First-principles data

- rhombohedral YOF (#166), Pd atom occupying an Y lattice site (Pd_Y): DFT-r2SCAN (remark: the spin is unsure) local magnetic moment on the Pd atom in charge state 0, within its PAW sphere 0.56 μB, local magnetic moment on the Pd atom in charge state -2, within its PAW sphere 0.74 μB